TiMgLi2O4 (I-4m2) by r²SCAN -> ion-clamped dielectric constant (r²SCAN) 4.45
ZnSmPO (R-3m) by r²SCAN -> ion-clamped dielectric constant (r²SCAN) 7.79
Zr2Sc2O7 (Fd-3m) by r²SCAN -> ion-clamped dielectric constant (r²SCAN) 4.97
thallium tungstate (P-3m1) by r²SCAN -> ion-clamped dielectric constant (r²SCAN) 4.17
Ga2MgSiN4 (I-42m) by r²SCAN -> ion-clamped dielectric constant (r²SCAN) 4.77
CaAs2O6 (P-31m) by r²SCAN -> ion-clamped dielectric constant (r²SCAN) 3.36
VZn2N3 (Cmc2_1) by r²SCAN -> ion-clamped dielectric constant (r²SCAN) 8.09
K2SeS2 (Cmc2_1) by r²SCAN -> ion-clamped dielectric constant (r²SCAN) 4.57
PdBaS2 (Cmcm) by r²SCAN -> ion-clamped dielectric constant (r²SCAN) 7.01
silver tetracyanoborate (P-43m) by r²SCAN -> ion-clamped dielectric constant (r²SCAN) 2.44
Sc2MgO4 (Pnma) by r²SCAN -> ion-clamped dielectric constant (r²SCAN) 4.15
Nb3TeI7 (P3m1) by r²SCAN -> ion-clamped dielectric constant (r²SCAN) 8.49
LiNaTe (Pnma) by r²SCAN -> ion-clamped dielectric constant (r²SCAN) 4.79
GaAlSb2 (P-4m2) by r²SCAN -> ion-clamped dielectric constant (r²SCAN) 12.37
Ca2BaSi3O9 (P-1) by r²SCAN -> ion-clamped dielectric constant (r²SCAN) 2.88
weberite calcium pyroantimonate by r²SCAN -> ion-clamped dielectric constant (r²SCAN) 3.64
AlZn2AgSe4 (I-42m) by r²SCAN -> ion-clamped dielectric constant (r²SCAN) 6.34
GaScO3 (P6_3cm) by r²SCAN -> ion-clamped dielectric constant (r²SCAN) 4.16
AlCd2AgTe4 (I-4) by r²SCAN -> ion-clamped dielectric constant (r²SCAN) 7.60
bismuth niobate (P-1) by r²SCAN -> ion-clamped dielectric constant (r²SCAN) 5.76
glaserite-type thallium molybdate (P-3m1) by r²SCAN -> ion-clamped dielectric constant (r²SCAN) 4.40
CaZn4O5 (P3m1) by r²SCAN -> ion-clamped dielectric constant (r²SCAN) 4.11
SnCa3N3 (R-3) by r²SCAN -> ion-clamped dielectric constant (r²SCAN) 5.56
AgYTe2 (P-42_1m) by r²SCAN -> ion-clamped dielectric constant (r²SCAN) 9.58